When CdSmCsSe<sub>3</sub> (#63) is calculated with HSE06+D3, the ΔH<sub>f</sub> is -1.58 eV/atom.
When C40 niobium disilicide (#180) is calculated with optB86b-vdW, the ΔH<sub>f</sub> is -0.55 eV/atom. Experimentally, it has a formation enthalpy of -32.1 kcal/mol (298 K).